InGaZnO4 in a low-density amorphous state at 5.53 g/cm³, O atom (bonded to 1 In, 1 Ga and 1 Zn; 3.65 Å from the defect) at an O vacancy (charge +2; the missing O was bonded to 1 Ga and 2 Zn; nearest metals Zn at 2.3 Å, Ga at 2.3 Å, Ga at 3.0 Å, Zn at 3.2 Å and Ga at 3.8 Å)
functional: HSE06 on r2SCAN geometries
remark: such values missed their lab check; a learned potential made the glass; includes a lasting rearrangement of the glass
C_Q(¹⁷O): 4.02 MHz